Crystal; Space group; Theory; Remark; Formation energy [eV per atom]
LaBiPbSnO₆; R3, no. 146; GGA-PBEsol; -; -1.90
Ga₂AlNP₂; P3m1, no. 156; WC; doubtful: it includes the strain energy of another functional's geometry; -0.31
ordered IrAl₀.₅Ga₀.₅O₄; Imm2, no. 44; TM; doubtful: it includes the strain energy of another functional's geometry; -1.50
Y2TaNbSe8; C2; LDA; doubtful: it includes the strain energy of another functional's geometry; -1.15